DFT-HSE06 predicts that the hafnium interstitial (Hf_i) in diamond cubic silicon (charge 0, spin 1, about C3v symmetry, nucleus: Si with 4 Si at 2.32 to 2.49 Å and 1 Hf at 2.47 Å, 2.47 Å from the atom with the most spin) (remark: the ground state is unsure; sensitive to the k-mesh) has a Voronoi spin population of the atom of 0.039 electrons, a s contribution to the site's PAW-sphere spin magnetisation of -0.002 electrons, a p-orbital spin population in the atom's PAW sphere of -0.004 electrons and a d-projected spin magnetization within the atom's PAW sphere of 0.007 electrons.
optB88-vdW//rev-vdW-DF2 predicts that the reaction MoO(Cp)* → MoO* + (Cp)* on Mo(111) (remark: this method puts whole depositions too far uphill) has an energy of reaction with all species adsorbed separately of -0.08 eV.
LAK on r²SCAN geometries gives an In atom (bonded to 3 O and 1 H; to 4 O without the defect; 1.87 Å from the defect) at an O vacancy holding one H (charge +1; as H on metal; the missing O was bonded to 2 In and 1 Ga; nearest metals Ga at 1.9 Å, In at 2.4 Å, In at 2.9 Å, Zn at 3.3 Å and Zn at 4.0 Å) in amorphous InGaZnO4 of low density (4.75 g/cm³) (remark: such values missed their lab check, which had only other elements; a learned potential made the glass) a ¹¹⁵In NMR quadrupolar coupling parameter C_Q of 321 MHz.
r²SCAN with a full core hole gives an O atom (neighbours Ga at 1.89 Å (which has 5 O), In at 2.13 Å (5 O), In at 2.14 Å (6 O)) in amorphous In-Ga-O with In:Ga = 1:1 (undefected host, quenched structure no. 4, broadening width 1 eV, energies corrected to reproduce the experimental peak in ZnO) (remark: not checked against measurements; a learned potential made the glass) a X-ray absorption cross-section σ at O K-edge peak 1 of 3 of 1.01 Mb, an O K-edge XAS intensity at the top of peak 2 of 3 (as a cross section) of 0.73 Mb and a maximum cross-section of the 3rd of 3 peaks in the O K-edge absorption spectrum of 0.59 Mb.
ωB97M-V//ωB97X-D3(BJ) gives the gas-phase dissociation SiH3(OPh)⁺ → SiH3⁺ + OPh (remark: not checked against measurements) an E_diss at 0 K of 3.73 eV.
HSE06+rVV10 on r²SCAN+rVV10 geometries gives single Ni atom on freestanding 1T-ZrS2 monolayer with one S vacancy in the top S layer (remark: not checked against measurements) a permeation barrier through the sheet from the upper side, relative to the adsorption site where the atom lands of 1.39 eV and a crossing barrier from the lower face to the upper face, with the landed adatom as initial state of 1.96 eV.
transition-state theory on ωB97M-V//r²SCAN+rVV10 with a CCSD(T) cluster correction gives the etch step (*CH2)2(*O)SiF + CH3F(g) → (*CH2)(*O)SiF2 + *CH2(CH3) (CH3F breaking the Si-C back bond; CH2 in place of two of the site's O neighbours) on OH-terminated α-cristobalite SiO2(101) (4.9 single silanols/nm²) (periodic surface cell, 1.63 nm² in area) (remark: r2SCAN+rVV10 missed its lab check on barriers) a log10 of the pseudo-first-order rate constant in s⁻¹ per free site, from the gas at 1 Torr and 25 °C of -53.3, a log10 of the pseudo-first-order rate constant in s⁻¹ per free site, from the gas at 1 Torr and 250 °C of -29.7, a log10 of the pseudo-first-order rate constant in s⁻¹ per free site, from the gas at 1 Torr and 600 °C of -16.8, a log10 of the unimolecular rate constant in s⁻¹ at 25 °C, adsorbed state to transition state of -49.9, a log10 of the unimolecular rate constant in s⁻¹ at 250 °C, adsorbed state to transition state of -23.6 and a log10 of the unimolecular rate constant in s⁻¹ at 600 °C, adsorbed state to transition state of -9.6.
r²SCAN+rVV10 gives a free-standing (010) slab of antipolar orthorhombic (Pbca) HfO2 with 6 cation layers (orientation referred to a 10.0 Å × 5.2 Å × 5.0 Å cell, in-plane strain εxx = εyy = -1.5%, uncovered faces) (remark: not checked against measurements) a CN_eff (cation layer 1 from the surface, two-face average) of 5.1, a CN_eff (cation layer 2 from the surface, two-face average) of 6.8 and a CN_eff (cation layer 3 from the surface, two-face average) of 6.8.
transition-state theory on r²SCAN+rVV10 predicts that the reaction [CH3O3S]* + HfCp(NMe2)3 → NMe2* + [CH3O3S]Hf(C5H5)(NMe2)2* (HfCp(NMe2)3 = (cyclopentadienyl)tris(dimethylamido)hafnium) at a full inhibitor layer of methanesulfonic acid (bound by MeSO3H → CH3SO3* + ½ H2; 5.7 per nm²), less one molecule per cell, on bare ruthenium(0001) (cell footprint 1.57 nm², gas pressure set to 10 Pa) (remark: not checked against measurements; from a constrained structure, not a true saddle; the final products' energy is unknown; with estimated vibrations) has a base-10 logarithm of the per-site net rate in s⁻¹ at 150 °C, assuming no competing reactions of -33.9, a base-10 logarithm of the per-site net rate in s⁻¹ at 250 °C, assuming no competing reactions of -28.7 and a base-10 logarithm of the per-site net rate in s⁻¹ at 350 °C, assuming no competing reactions of -25.2.
r²SCAN on r²SCAN+rVV10 geometries predicts that an unsupported (011) nanosheet comprising 8 cationic layers of m-ZrO2 (P21/c) (adsorbate density 5 H2O/38 Å² on each face) (remark: not checked against measurements) has a total energy referenced to the bulk monoclinic (P21/c) crystal and isolated H2O molecules at T = 0 K of -233.8 meV per cation.
B2GP-PLYP-D3(BJ)//ωB97X-D3(BJ) gives the gas-phase dissociative ionization e⁻ + GeH2(vinyl) → GeH2⁺ (as loosely held pieces) + C2H3 + 2 e⁻ (remark: not checked against measurements) a thermodynamic threshold energy at 0 K of 11.36 eV.